Computed values

Sr$_{2}$La$_{2}$MgIn$_{3}$ (#160) by PBEsol => mean density of states in a window of roughly ±0.4 eV centred on E$_{F}$ 0.767 states/eV per atom, enthalpy of mixing ΔH$_{mix}$ from the R$\bar{3}$m end members La$_{4}$MgIn$_{3}$ and Sr$_{4}$MgIn$_{3}$ 24.33 meV per atom
Y$_{3}$GaCu$_{4}$O$_{8}$ (#12) by SevenNet-l3i5 (machine-learned potential) => S-wave velocity of the polycrystalline material 2.554 km s⁻¹, Θ$_{D}$ (elastic) 350.7 K
WRu5 (P-62m), (10-10) surface, 16.3 Å film by HSE06 (remark: doubtful: it includes the strain energy of another functional's geometry) => surface energy per unit area 3.6 J/m2
Cs$_{2}$Li$_{2}$TiO$_{4}$ (#2), substitutional As on the O site (AsO) (site 2 of 4), site fraction 1/16 by r2SCAN => total spin magnetic moment of the cell 1 μ_B, max. atomic spin moment m$_{s}$ 0.448 μ_B
Sr$_{2}$InGa$_{3}$O$_{8}$ (#166) by MACE-MPA-0 (machine-learned potential) => Hill-averaged shear modulus G$_{H}$ 33.92 GPa, isotropic Young's modulus in the Voigt–Reuss–Hill (VRH) scheme 93.02 GPa, maximum zone-centre vibrational frequency of the computational cell 623.0 cm⁻¹, enthalpy of mixing ΔH$_{mix}$ from the Fd$\bar{3}$m end members SrIn$_{2}$O$_{4}$ and SrGa$_{2}$O$_{4}$ 6.696 meV per atom, ν$_{VRH}$ 0.371, polycrystalline longitudinal sound velocity 5.534 km s⁻¹
Pt$_{5}$PdCu$_{4}$ (101) (#123), 10.8 Å slab by PBEsol => work function φ 5.1 eV
Ba7Sb4O (C2/m), (001) surface, 9.7 Å film by PBEsol => conduction band minimum below the vacuum level 1.7 eV
IrRhZn$_{4}$Si$_{2}$ (#187) by PET-MAD-S 1.6 (machine-learned potential) => Hill-averaged shear modulus G$_{H}$ 49.70 GPa, isotropic Young's modulus in the Voigt–Reuss–Hill (VRH) scheme 133.6 GPa, C11 238.2 GPa, C12 163.7 GPa, C13 73.37 GPa, C33 212.1 GPa
Bi$_{2}$MoO$_{6}$ (#12) by r2SCAN => mean Mo–neighbor distance (6 nearest neighbors) 1.937 Å
La$_{2}$Pt$_{4}$GeSi$_{3}$ (#115), neutral antisite Pt on the Si sublattice (PtSi) (5-fold site), supercell size: 30 atoms by r2SCAN => average outward displacement of the defect's nearest neighbors 0.256 Å, displacement d$_{max}$ of the most displaced host atom 0.288 Å
CsCu$_{3}$O$_{2}$ (#164), substitutional Ni on the Cu site (NiCu), site fraction 1/18 by r2SCAN => energy of substitution 0.3 eV
Pd$_{4}$AuZn$_{5}$ (#123) by PET-OMat-S (machine-learned potential) => Hill-averaged shear modulus G$_{H}$ 37.84 GPa, isotropic Young's modulus in the Voigt–Reuss–Hill (VRH) scheme 103.5 GPa, C11 177.1 GPa, C12 96.75 GPa, C13 120.8 GPa, C33 145.1 GPa
Hf$_{3}$In (#194) by SevenNet-0 (machine-learned potential) => Hill-averaged shear modulus G$_{H}$ 13.41 GPa, isotropic Young's modulus in the Voigt–Reuss–Hill (VRH) scheme 38.67 GPa, C11 142.2 GPa, C12 110.1 GPa, C13 91.61 GPa, C33 130.9 GPa
CeFe2P2 (I4/mmm), (100) surface, 7.6 Å film by HSE06 => calculated E$_{gap}$ 0.0 eV
InGa$_{5}$TeSe$_{5}$, neutral antisite In on the Ga sublattice (InGa) (site 1 of 5) in a sheet, supercell size: 36 atoms by r2SCAN (remark: doubtful) => IP 5.8 eV
Y3CBi (P63/mmc), (10-10) surface, 5.8 Å film by PBEsol => mean density of states in a window of roughly ±0.2 eV centred on E$_{F}$ 0.972 states/eV per atom